With DFT (LDA), we obtain for rock-salt AlN doped with 8.33 at.% Lu (cation basis) (0 GPa, Al44Lu4N48 quasirandom supercell, single configuration) (remark: the same calculation in r2SCAN+rVV10 missed its lab check) an energy relative to the wurtzite-type (B4) structure of 200.8 meV per formula unit.
With DFT (r2SCAN), we obtain for Zn+Hf co-substituted AlN in the zinc blende structure (cation site fractions: Zn 4.17%, Hf 4.17%) (0 GPa, Al44Zn2Hf2N48 quasirandom supercell, single configuration) (remark: not checked against measurements) an energy relative to the wurtzite-type (B4) structure of 60.0 meV per formula unit.
Calculations on layered hexagonal (held flat) AlN with La on 16.7% of the cation sites, with the dopants filling adjacent basal planes in turn (stress-free, Al40La8N48 cell) with HSE06 on r2SCAN+rVV10 geometries (remark: not checked against measurements) yield an energy relative to the wurtzite-type (B4) structure of 373.3 meV per formula unit.
With HSE06 on r2SCAN+rVV10 geometries, we obtain for rock-salt Al0.67Sc0.33N doped with 33.3 at.% Ga (cation basis) (0 GPa, Sc16Al16Ga16N48 quasirandom supercell, single configuration) (remark: the same calculation in r2SCAN+rVV10 missed its lab check) an energy relative to the wurtzite-type (B4) structure of 272.1 meV per formula unit.
Calculations on Ca-Ge co-doped h-BN-like GaN (16.7% Ca, 16.7% Ge of cation sites), constrained to be planar (0 GPa, Ga32Ca8Ge8N48 quasirandom supercell, single configuration) with DFT (r2SCAN) (remark: not checked against measurements) yield an energy relative to the wurtzite-type (B4) structure of 402.3 meV per formula unit.
Calculations on zinc blende AlN with B on 2.08% of the cation sites (stress-free, one quasi-random Al47BN48 cell) with DFT (PBEsol) (remark: not checked against measurements) yield an energy relative to the wurtzite-type (B4) structure of 43.7 meV per formula unit.
Calculations on Si-substituted Al0.67Sc0.33N in the zinc blende structure, 12.5% of cation sites, charge-balanced by empty cation sites (4.17% of cation sites) (0 GPa, Al24Sc16Si6N48 quasirandom supercell, single configuration) with DFT (PBEsol) (remark: not checked against measurements) yield an energy relative to the wurtzite-type (B4) structure of 97.1 meV per formula unit.
With r2SCAN+rVV10, we obtain for Mg/Zr co-doped rocksalt AlN with 8.33% Mg and 8.33% Zr on the cation sites (0 GPa, Al40Mg4Zr4N48 quasirandom supercell, single configuration) (remark: this method missed its lab check) an energy relative to the wurtzite-type (B4) structure of 224.8 meV per formula unit.
Calculations on cubic rocksalt (B1) Al0.67Sc0.33N doped with titanium on 6.25% of the cation sites, charge-balanced by vacancies on 2.08% of the cation sites (0 GPa, Al28Sc16Ti3N48 quasirandom supercell, single configuration) with r2SCAN+rVV10 (remark: this method missed its lab check) yield an energy relative to the wurtzite-type (B4) structure of 42.8 meV per formula unit.
With HSE06 on r2SCAN+rVV10 geometries, we obtain for rock salt GaN with Zr on 6.25% of the cation sites and compensating vacancies on 2.08% of the cation sites (stress-free, one quasi-random Ga44Zr3N48 cell) (remark: the same calculation in r2SCAN+rVV10 missed its lab check) an energy relative to the wurtzite-type (B4) structure of 779.9 meV per formula unit.
With DFT (r2SCAN), we obtain for rock-salt AlN doped with 50 at.% Cr (cation basis) (0 GPa, Al24Cr24N48 quasirandom supercell, single configuration) (remark: the same calculation in r2SCAN+rVV10 missed its lab check; an electronic state is unsure; a structure has almost no gap, so the k-mesh may be too coarse; sensitive to the k-mesh or electronic state) an energy relative to the wurtzite-type (B4) structure of -203.7 meV per formula unit.
Calculations on layered hexagonal (held flat) GaN with compensating vacancies on 4.17% of the cation sites and compensating vacancies on 4.17% of the N sites (variable-cell relaxation to zero stress, Ga46N46 supercell) with HSE06 on r2SCAN+rVV10 geometries (remark: not checked against measurements) yield an energy relative to the wurtzite-type (B4) structure of 373.5 meV per formula unit.
With DFT (LDA), we obtain for rock-salt Ga0.75Sc0.25N doped with 2.08 at.% Gd (cation basis) (0 GPa, Ga35Sc12GdN48 quasirandom supercell, single configuration) (remark: the same calculation in r2SCAN+rVV10 missed its lab check) an energy relative to the wurtzite-type (B4) structure of 433.6 meV per formula unit.
With DFT (PBEsol), we obtain for zinc blende Al0.67Sc0.33N doped with 16.7% Lu on the cation sites (0 GPa, Al24Sc16Lu8N48 quasirandom supercell, single configuration) (remark: not checked against measurements) an energy relative to the wurtzite-type (B4) structure of 146.5 meV per formula unit.
Calculations on rock salt Ga0.75Sc0.25N with La on 8.33% of the cation sites (stress-free, one quasi-random Ga32Sc12La4N48 cell) with HSE06 on r2SCAN+rVV10 geometries (remark: the same calculation in r2SCAN+rVV10 missed its lab check) yield an energy relative to the wurtzite-type (B4) structure of 477.3 meV per formula unit.
Calculations on layered hexagonal GaN doped with 25 cat% Yb, held flat (0 GPa, Ga36Yb12N48 quasirandom supercell, single configuration) with r2SCAN+rVV10 (remark: not checked against measurements) yield an energy relative to the wurtzite-type (B4) structure of 299.7 meV per formula unit.